Calculated properties

At the DFT (PBE) level, SnP (I4mm) (-2% biaxial strain in the (001) plane) shows a frequency of the lowest Γ-point optical mode (negative values denote imaginary frequencies) of 221.0 1/cm.
At the DFT (PBEsol) level, orthorhombic InS (Pnnm) shows a frequency of the lowest Γ-point optical mode (negative values denote imaginary frequencies) of 40.97 1/cm.
According to SevenNet-0 (machine-learned potential), KNaBi2O6 (R3) has a frequency of the lowest Γ-point optical mode (negative values denote imaginary frequencies) of 90.55 1/cm.
At the DFT (r2SCAN) level, cubic PtLiSi (platinum lithium silicide) (F-43m) (biaxial ε∥ = +3%, (001) plane) shows a frequency of the lowest Γ-point optical mode (negative values denote imaginary frequencies) of 236.7 1/cm.
At the EAM (force field) level, hcp Cu (+2% uniaxial strain parallel to [11-20]) shows a frequency of the lowest Γ-point optical mode (negative values denote imaginary frequencies) of 102.5 1/cm.
At the DFT (PBEsol) level, hexagonal SrGa2 intermetallic (P6/mmm) (-4.5% uniaxial strain parallel to [1-100]) shows a frequency of the lowest Γ-point optical mode (negative values denote imaginary frequencies) of 66.30 1/cm.
At the rev-vdW-DF2 level, cubic K2CuPCl6 (Fm-3m) shows a frequency of the lowest Γ-point optical mode (negative values denote imaginary frequencies) of -41.37 1/cm.
At the DFT (PBE) level, BiTe (Fm-3m) (+0.5% biaxial strain in the (110) plane) shows a frequency of the lowest Γ-point optical mode (negative values denote imaginary frequencies) of 87.25 1/cm.
According to SevenNet-0 (machine-learned potential), tetragonal LaAuSi (lanthanum gold silicide) (I4_1md) has a frequency of the lowest Γ-point optical mode (negative values denote imaginary frequencies) of 48.82 1/cm.
At the PET-OMat-S (machine-learned potential) level, orthorhombic Au3Sb2Sn (Cmmm) shows a frequency of the lowest Γ-point optical mode (negative values denote imaginary frequencies) of 12.13 1/cm.
According to PET-OMAD-S (machine-learned potential), orthorhombic Al3GaN2As2 (Fmm2) has a frequency of the lowest Γ-point optical mode (negative values denote imaginary frequencies) of 117.8 1/cm.
According to PET-OMat-S (machine-learned potential), orthorhombic FePtNi2 intermetallic (Pmma) has a frequency of the lowest Γ-point optical mode (negative values denote imaginary frequencies) of 92.16 1/cm.